DFT results

1. wurtzite GaN with Zn on 16.7% of the cation sites and Nb on 8.33% of the cation sites, stress-free, one quasi-random Ga36Zn8Nb4N48 cell: r²SCAN+rVV10 crystal volume per cation-sublattice site 23.27 Å3, unit-cell c/a ratio 1.618, average internal structural parameter u 0.3773